Calculations on H3PO4-induced splitting of Sc(OH)2(H2O)-NHSc(OH)2(H2O) (ScN model cluster) at its Sc–N bond under aqueous conditions (pathway with the entering group first bound to the metal, at 1 M etchant with 3 more explicit waters) with ωB97M-V/SMD//B3LYP-D4 (remark: this method missed its lab check; includes the metal's uptake of water; the metal may hold too few waters; forms with a further bridge, which can be much lower, were left out) yield an electronic energy of the intermediate relative to the separated reactants (with the bond whole and a new group other than water on the metal) of -252.2 kJ/mol and an electronic energy of the second transition state relative to the separated reactants (Sc-N breaks and H transfer) of -186.2 kJ/mol.